DFT results

DFT (r2SCAN) gives cubic Ir₇Y₄Ge₆ [Im3̄m, no. 229] a wavelength at the reflectance minimum of 410 nm and a reflectance at the dip of 47 %. r²SCAN+U+rVV10 predicts that rhombohedral MnRb₃Cs₃Cl₈ [R3̄m, no. 166] has an energy offset ΔE to the next same-spin valence band of 0.00 eV and an energy separation between the spin-up and spin-down valence-band maxima of 0.85 eV. r²SCAN+rVV10 predicts that rhombohedral Cd₄KSbP₂ [R3̄m, no. 166] has a K 3p orbital occupancy per atom of 6.0, a DOS-weighted average of E − E_VBM over occupied K 3p states of -14.82 eV, a Cd 4d orbital occupancy per atom of 10, a DOS-weighted average of E − E_VBM over occupied Cd 4d states of -9.36 eV, a Sb 5s orbital occupancy per atom of 1.8 and a DOS-weighted average of E − E_VBM over occupied Sb 5s states of -9.65 eV. r²SCAN+rVV10 gives monoclinic C₃H₅N₂NaO₄S [P2₁/c, no. 14] a minimum Na–O interatomic distance of 2.31 Å.